Calculated properties

[MS1] rhombohedral CdSnAg₂Cl₆ (#146) (remark: doubtful): electron effective mass = 0.68 electron masses
[r2SCAN+D3(BJ)] monoclinic TiGeN₂O (#9): electron effective mass = 2.15 electron masses
[OFR2] AuAlO2 (Pna21): electron effective mass = 1.47 electron masses
[HSE] tetragonal K₂PF₅ (#107): electron effective mass = 1.02 electron masses
[HSE] CdAlPSe (R3m): electron effective mass = 0.15 electron masses
[HISS] monoclinic Cd₃ZnMg₂Se₄Te₂ (#8): electron effective mass = 0.15 electron masses
[DFT-LDA] MgCd3SeS3 (Amm2): electron effective mass = 0.13 electron masses
[mBJ] tetragonal Mg₄KPAs₂ (#123) (remark: doubtful): electron effective mass = 0.46 electron masses
[r²SCAN] trigonal BiHfLaO₆ (#149): electron effective mass = 0.60 electron masses
[MS1] orthorhombic MgCaSrAsSb (#36): electron effective mass = 0.32 electron masses
[GGA-PBEsol] Rb2Ga2SeTe3 (C2): electron effective mass = 0.27 electron masses
[HSE] HfTi2C3 (P3m1): electron effective mass = 0.45 electron masses
[r2SCAN+D3(BJ)-ATM] tetragonal AgNa₂PO₄ (#121): electron effective mass = 0.47 electron masses
[r2SCAN+SOC] triclinic AuNaHPS₄ (#1) (remark: doubtful): electron effective mass = 1.26 electron masses
[rVV10] monoclinic Tl₃Sr₂BaS₃Cl₃ (#8): electron effective mass = 0.32 electron masses
[GGA-PBEsol] orthorhombic InGa₂Sc₂N₅ (#71): electron effective mass = 0.52 electron masses
[DFT-LDA] CaLaZnNbO6 (P1) (remark: doubtful): electron effective mass = 1.44 electron masses
[GGA-PBEsol] monoclinic NbTl₂FrSeS₃ (#8): electron effective mass = 0.61 electron masses
[MS0] In3PAs2 (I-4m2) (remark: doubtful: the gap is so narrow that the bands may be inverted): electron effective mass = 0.02 electron masses
[PBEsol+D3(BJ)] Na2Ca2SbBi (P4mm): electron effective mass = 0.42 electron masses
[SCAN+rVV10] Li4PbSb2 (R-3m) (remark: doubtful: the cell isn't fully relaxed): electron effective mass = 0.22 electron masses
[GGA-PBEsol] monoclinic GaBiO₃ (#8): electron effective mass = 0.36 electron masses
[r²SCAN] rhombohedral Rb₂I₂Br₃Cl (#160): electron effective mass = 1.30 electron masses
[mBEEF] Al3P2As (Imm2) (remark: doubtful): electron effective mass = 0.34 electron masses
[GLLB-SC] monoclinic ZnGePAs (#9): electron effective mass = 0.07 electron masses
[GGA-PBEsol] tetragonal Hg₂CdBeTe₄ (#111): electron effective mass = 0.04 electron masses
[HSE] CuIn2PSe2 (I-4m2): electron effective mass = 0.08 electron masses
[DFT-LDA] K2Na2HgAs2 (R-3m): electron effective mass = 0.23 electron masses
[r²SCAN] tetragonal InB₂N₂P (#119) (remark: doubtful: the gap is so narrow that the bands may be inverted): electron effective mass = 0.22 electron masses
[r2SCAN+rVV10] trigonal GaPSiSe (#156): electron effective mass = 0.30 electron masses
[r2SCAN+D3(BJ)-ATM] MgHg2Zn3S6 (P3m1): electron effective mass = 0.16 electron masses
[r²SCAN] tetragonal InCuZnMgS₄ (#82): electron effective mass = 0.20 electron masses